Simulation summary

| Formula | Symmetry | Method | Volume-specific absorption cross-section σ_abs/V of a small sphere in H₂O (400–700 nm) [μm²/μm³] | Volume-specific absorption cross-section σ_abs/V of a small sphere in H₂O (700–1350 nm) [μm²/μm³] |
|---|---|---|---|---|
| Mg3Ni4P4 | Immm | r²SCAN | 14 | 8.0 |
| MgPd3As | C2/m | r²SCAN | 19 | 4.6 |
| Ag2CdCl9Cs3 | P-3m1 | r2SCAN+rVV10 | 5.2 | 31 |
| GdAg2Si2 | I4/mmm | r²SCAN | 16 | 7.1 |
| Cu2LaMg | R-3m | r²SCAN | 25 | 5.4 |
| BiMn2O6Sr | I4mm | r2SCAN+U | 12 | 20 |
| Al2NiZr | R-3m | r²SCAN | 13 | 6.1 |
| CoNi3Se8 | C2/m | r2SCAN+rVV10 | 17 | 4.5 |
| Ca2YZn2 | P4/mbm | r²SCAN | 26 | 5.5 |
| As4Ca3Pd2Rh2 | P-3m1 | r²SCAN | 24 | 8.7 |
| CoPt2Ti | P4/mmm | r²SCAN | 8.0 | 2.1 |
| BLaPdPt3 | P6/mmm | r²SCAN | 14 | 4.5 |
| CaPtP | P-6m2 | r²SCAN | 25 | 3.6 |
| CaSrZn10 | Pmmm | r²SCAN | 12 | 5.7 |
| Nb3Pd2 | I4/mmm | r²SCAN | 13 | 3.2 |
| Au11CaSi | C2/m | r²SCAN | 24 | 3.5 |